DFT results

[PBEsol on HSE06 geometries] amorphous InGaZnO4 capped with amorphous Al2O3, Fe on Ga's site with added H (charge +1; spin moment 5 μB; 1.6 Å into the amorphous InGaZnO4 from the interface; nearest its centre are Zn at 1.5 Å, O at 1.6 Å and O at 2.0 Å) in a stack (remark: atoms' shifts narrowly missed their lab check; one small model of the interface): initial-state Zn 2p binding energy shift due to the defect, for a single atom 1.5 Å from the defect centre = 0.49 eV, initial-state O 1s binding energy shift due to the defect, for a single atom 1.6 Å from the defect centre = 1.64 eV, initial-state O 1s binding energy shift due to the defect, for a single atom 2.0 Å from the defect centre = 0.44 eV, initial-state O 1s binding energy shift due to the defect, for a single atom 2.1 Å from the defect centre = 0.67 eV, initial-state O 1s binding energy shift due to the defect, for a single atom 2.2 Å from the defect centre = 0.33 eV, initial-state O 1s binding energy shift due to the defect, for a single atom 2.7 Å from the defect centre = 0.48 eV